Computed values

We ran B3LYP-D4/C-PCM with no outer waters on aqueous [Sn(C3H2O4)(H2O)2] (distorted seesaw, singlet, ligand bound by 2 carboxyl O; ligand, in any protonation state: malonate) and found that its d$_{min}$(Sn–O_carboxyl) is 2.159 Å, its greatest interatomic distance between tin and a carboxyl oxygen bonded to it is 2.201 Å, its shortest bond distance between tin and an aqua ligand is 2.359 Å and its maximum Sn–O distance to coordinated water is 2.719 Å.